Simulation summary

formula & space group & method & result \\
\hline
Ti3Mo13 & Amm2, #38 & DFT (r2SCAN) & volume 15.6 Å³/atom \\
Cu5RuO4 & P4/mmm & DFT (r2SCAN) & energy of formation -0.39 eV/atom \\
Sr2Ga2TiTa2O10 & Imm2, #44 & DFT (r2SCAN) & volume 14.6 Å³/atom \\
PuCmFe4 & F-43m, #216 & DFT (r2SCAN) & energy of formation 0.03 eV/atom \\
Zn6TcO8 & Fm-3m, #225 & DFT (r2SCAN) & largest atomic moment 1.75 μB; magnetisation 0.00 T; lead of parallel spins over the best other order -9 meV per magnetic atom \\
PaBN & Cmcm, #63 & the RPA on the bulk modulus (on r²SCAN's orbitals) & bulk modulus by the RPA 261 GPa \\
PdTaBO6 & P2/m, #10 & DFT (r2SCAN) & calculated least direct gap 1.36 eV \\
BaHfSe3 & P63cm, #185 & r²SCANh & calculated least direct gap 0.98 eV; calculated band gap with spin-orbit coupling 0.82 eV; density 6.33 g/cm³; energy above competing phases 29 meV/atom \\